First-principles data

K3Ni2F7 (I4/mmm) by r2SCAN+U -> energy above the ground-state hull 0.0 meV/atom, mass per unit volume 3.60 g cm⁻³